Calculated properties

In the lab, LiTaO3 (R3c) shows a band gap of 4.8 eV.
Task: estimate the PBE0@PBE result for ilmenite-type LiTaO₃.
Answer: computed band gap 6.97 eV